formula  system  method  remark  EB(O 1s) (adsorbate-free surface E_vac = 0, calibrated to one experimental line) [eV]  ΔEB(O 1s) relative to the substrate line [eV]
hydroxylated α-Al2O3(0001), with 15.3 bridging OH per nm²  surface O atom (bonded to H and 2 Al, and to Hf of the adsorbate; donating 2 H bonds to O; level with the adsorbate-free surface's top heavy atom; one of 2 alike) beside the adsorbed product of the step O-H* + Hf(NEtMe)4 → O-Hf(NEtMe)3* + HNEtMe, coverage 0.73 per nm²  HSE06 ΔSCF on r²SCAN+rVV10 geometries  its lab check passed, but had no case like this; the product may have lower forms  535.65  1.50